First-principles data

When Zr2SnMoSe8 [P2/m] is calculated with LDA, the calculated energy gap is 0.0 eV. We ran PBE on AlScN$_2$ [R-3m] (+2% (0001) biaxial strain) and found that its calculated energy gap is 0.5 eV. We ran r²SCAN on Si$_2$CGe [P-4m2] and found that its formation energy per atom is 0.3 eV atom⁻¹. We ran HSE06 on Ti$_2$ZrHfO$_8$ [P422] (uniaxial strain ∥ [110]: -1.5%) and found that its calculated minimum direct energy gap is 4.619 eV. We ran PBEsol on Zn$_3$CdMg$_2$Se$_6$ [P3m1] (+1% (11-20) biaxial strain) and found that its out-of-plane strain ε$_⊥$ for the (11-20) orientation is -0.935 %. We ran PBE on WMg$_2$B$_6$ [P6/mmm] and found that its average volume per atom is 9 Å3/atom. When NbW [Cmmm] is calculated with MACE-MPA-0 (machine-learned potential), the VRH shear modulus G is 92.79 GPa, the Hill Young's modulus E$_H$ is 250.7 GPa, the Hill-averaged Poisson ratio is 0.351, the longitudinal sound speed in the polycrystalline material is 5.465 km/s, the aggregate shear-wave velocity V$_S$ is 2.621 km/s and the θ$_D$ from elastic constants is 341.1 K. We ran PBEsol on Sr2GaAsN4 [P4mm] and found that its density of states within about 0.2 eV of the Fermi energy is 0.280 states/eV per atom.